First-principles data

1. CuZnO₂ [P3m1, no. 156]: LDA DOS near EF (about ±0.4 eV) 0.684 states/eV per atom